Formula & Case & Theory & Remark & Adsorbate-induced vacuum level shift relative to the adsorbate-free surface [eV] \\
\hline
amorphous HfO$_2$ with 6.7 OH groups/nm² & reacted WCl6 (split into Cl5W (on Hf and O) and Cl (on Hf)), coverage 0.84 per nm² & r²SCAN on r²SCAN+rVV10 geometries & one small patch, and a learned potential made the glass; other products may be lower & 0.92 \\
α-cristobalite SiO2(101) with 4.9 single silanols per nm² & adsorbed product of the step O-Ni(acac)* + N2H4 → O-Ni(NHNH2)* + Hacac (earlier: Ni(acac)2 binds at O-H and loses acac as Hacac), coverage 0.61 per nm² & r²SCAN on r²SCAN+rVV10 geometries & the product may have lower forms & -0.94 \\